First-principles data

- GaP, Ge migration by the interstitial mechanism, zinc-blende, charge +2: CCSD(T) embedded in RPA+ (remark: The region's orbitals weren't clearly set apart from the rest in both structures, so the two regions may not be alike) energy barrier for migration in three dimensions 1.27 eV
- 3C-SiC, iron diffusing interstitially, 2+ charge state: r²SCAN (remark: At the highest saddle the closed shell isn't the lowest electronic state; If the spin changes on the way, to 4 unpaired electrons, the barrier in r2SCAN could be as low as 2.76 eV; If the spin changes on the way, to 4 unpaired electrons, the barrier in HSE06 could be as low as 2.55 eV; If the spin changes on the way, to 2 unpaired electrons, the barrier in r2SCAN in the smaller cell could be as low as 2.86 eV) 3D migration energy barrier E_m 3.44 eV
- bulk 2H-WS2, bromine diffusing interstitially, 1- charge state: HSE06 (remark: r2SCAN's barrier changed by -0.40 eV from the smaller supercell to the larger, so it may not be converged in the cell's size) migration energy barrier E_m parallel to the (0 0 1) plane 1.40 eV
- delafossite PdCrO2, oxygen diffusing interstitially, path: the easiest: r²SCAN+U on a learned potential's paths migration energy 1.06 eV
- TiN, titanium-vacancy-assisted migration of titanium-site molybdenum: r²SCAN (remark: The test that the top is a first-order saddle didn't settle) 3D migration energy barrier E_m 4.23 eV, peak energy of the highest guest-atom jump 4.23 eV
- HfO2, B migration by the interstitial mechanism, monoclinic, charge +3: CCSD(T) embedded in RPA+ (remark: this method missed its lab check) migration barrier along [0 0 1] 0.59 eV
- anatase TiO2, sodium diffusing interstitially, 1+ charge state: HSE06 (remark: this method missed its lab check) energy barrier for migration in three dimensions 0.49 eV
- MoS2, Cl migration by the vacancy mechanism, bulk 2H, on S's site, paired with a vacancy of S, charge +1: r²SCAN (remark: In r2SCAN, at the highest saddle, a mostly empty level lies below the host's valence edge, so the defect may not quite hold this charge there; this method missed its lab check) energy barrier for diffusion within the (0 0 1) plane 2.83 eV
- hexagonal WAl5 (P6_322), migration of the aluminum vacancy, path: the easiest: r²SCAN on a learned potential's paths migration energy 0.63 eV
- orthorhombic Si2N2O, carbon diffusing interstitially, 2- charge state: CCSD(T) embedded in RPA+ (remark: this method missed its lab check) migration barrier along [0 0 1] 2.22 eV
- Ga2O3 (C2/m), Na migration by the interstitial mechanism, β-phase, charge +1: r²SCAN migration barrier along [0 1 0] 0.38 eV, (2 0 -1) in-plane migration barrier (upper bound) 1.51 eV, upper-bound estimate of the three-dimensional migration energy barrier 1.67 eV
- La2O3 (P-3m1), Zn migration by the interstitial mechanism, hexagonal, charge +2: HSE06 (remark: The lowest form's or the saddle's largest moves, in the smaller cell and then in HSE06, add up to over 0.8 Å, so HSE06's value is less sure) migration energy barrier E_m parallel to the (0 0 1) plane 0.26 eV
- MgO, titanium diffusing interstitially, 2+ charge state, unpaired electrons: 2: r²SCAN (remark: In r2SCAN a form with the displaced host atom further from the guest, or the host further rearranged, lies up to 0.2 eV below the lowest compact form) 3D migration energy barrier E_m 0.84 eV
- zircon-type HfSiO4, helium diffusing interstitially, neutral charge state: r²SCAN (remark: this method missed its lab check) migration barrier along [0 0 1] 0.06 eV
- triclinic BaMo(PO4)2 (P-1), migration of the barium vacancy, ion charge: 2, path: the easiest: r²SCAN+U on a learned potential's paths migration energy 1.72 eV
- Al, oxygen diffusing interstitially: r²SCAN 3D migration energy barrier E_m 1.23 eV